Simulation summary

CuIn₆La in P4/mmm
functional: r2SCAN
reflectance (450 nm): 68 %
reflectance (550 nm): 64 %
reflectance (633 nm): 64 %
reflectance (650 nm): 63 %

Cd₂NpO₆Tl in R3, Mössbauer hyperfine parameters of 237Np
functional: r2SCAN
isomer shift against NpAl2 (Np): -79 mm/s

Cl₅Fr₂STa in I4mm
functional: r2SCAN+rVV10
nearest neighbours (Ta–S): 2.20 Å
nearest neighbours (Ta–Cl): 2.41 Å
nearest neighbours (Fr–S): 3.64 Å

AgPbPr in P6₃mc
functional: r2SCAN
states at the Fermi level per eV per atom of its element (Pr 5d): 0.28
states at the Fermi level per eV per atom of its element (Ag 4d): 0.020
states at the Fermi level per eV per atom of its element (Pb 6s): 0.002
states at the Fermi level per eV per atom of its element (Pb 6p): 0.074

B₂Fe in Pmmn
functional: r2SCAN
largest spin moment within a sphere: 0.46 μB

H₆Li₂NiPd in Fm3̄m
functional: r2SCAN
plasma frequency: 5.73 eV
rms Fermi velocity: 8.91 ×10⁵ m/s
resistivity times mean free path: 13.6 ×10⁻¹⁶ Ω m²

AlMg₄Sc₅ in P4/mmm
functional: r2SCAN
absorption of a small sphere in water (400 to 700 nm): 22 μm²/μm³
absorption of a small sphere in water (700 to 1350 nm): 6.1 μm²/μm³

Hf4Ni3As8 in P-4m2
functional: r2SCAN
electrons per atom (filled shells, As 4p): 3.6
band centre from the Fermi level (filled shells, As 4p): -4.33 eV